Calculated properties

r2SCAN meta-GGA predicts that IrAsS (Pca21) has a volume of 16 Å³/atom.

r2SCAN meta-GGA gives lutetium cobalt boride (LuCo2B2) (I4/mmm) a share of sunlight that a flat surface absorbs of 46 %, a plasmonic quality −ε1/ε2 at 633 nm of 0.00 and a reflectance at 633 nm of 49 %.

HSE06 hybrid DFT gives TlOBr (Pmmn) a calculated least direct gap of 1.76 eV.

r2SCAN meta-GGA predicts that ThBiSb (I4/mmm) has a volume of 31 Å³/atom.